First-principles data

[r²SCAN] Ti6RuAlC4 [P-6m2]: lattice constant a = 3.048 Å, lattice constant c = 18.23 Å
[PBEsol] FeCo2PtNi4 [Pmmm], Zn substituting for Fe, 1 in 4: lattice constant a = 3.543 Å, lattice constant b = 3.593 Å, lattice constant c = 7.035 Å, mean distance from the doped site to its 12 nearest neighbours = 2.504 Å, change in volume per atom = 0.240 %
[r²SCAN] A15 V3Au, Ta at the Au position (Ta(Au)), site fraction 1/8: lattice constant a = 4.847 Å, mean distance from the doped site to its 12 nearest neighbours = 2.694 Å, change in volume per atom = 0.440 %
[r²SCAN] Au5Ag6In3 [P3m1] (remark: doubtful: the k-mesh, or the interpolation on it, may be too coarse): lattice constant a = 3.014 Å, lattice constant c = 33.09 Å